Task: estimate the DFT (r2SCAN) result for Ir2Zr3Si3 [Cmcm].
Answer: mean Bader charge on zirconium atoms 1.53 e, mean Bader charge on iridium atoms -1.90 e and mean Bader charge on silicon atoms -0.26 e

Task: estimate the r²SCAN+rVV10 result for C10H9Br4N3Pt [P21/m].
Answer: energy above the convex hull 215 meV atom⁻¹, cohesive energy 4.73 eV atom⁻¹, mass density 3.32 g/cc and formation energy E_f calculated with spin–orbit coupling (SOC) -0.122 eV atom⁻¹